Computed values

amorphous HfO2 surface bearing 6.7 OH groups per nm², reaction O-H* + HfCl4 → O-HfCl3* + HCl at a full inhibitor layer of butyl(dimethylamino)dimethylsilane (bound by SiMe2(nBu)(NMe2) + H* → SiC6H15* + C2H7N; 2.5 per nm²), 1.19 nm² slab cell, gas phase at 10 Pa
functional: transition-state theory on optB88-vdW//r²SCAN+rVV10
remark: not checked against measurements; from a constrained structure, not a true saddle; one patch of a glass that a learned potential made; the top may be a constrained point on the way into the layer; with estimated vibrations
log10 of the first-order rate constant for reaction of the adsorbed species, in s⁻¹, at 250 °C: -6.6